Simulation summary

crystal	system	theory	remark	energy of the adsorbed products relative to the separated reactants [eV]
bare Ru(0001) surface	reaction Ru(chd)(CO)3 → Ru(chd)(CO)3* (between the inhibitors; Ru(chd)(CO)3 = tricarbonyl(1,3-cyclohexadiene)ruthenium) at a full inhibitor layer of pyridine (bound by pyridine → pyridine*; 2.5 per nm²), surface cell area 1.57 nm²	r²SCAN+rVV10	not checked against measurements; the inhibitors move aside, over an unknown barrier	-2.69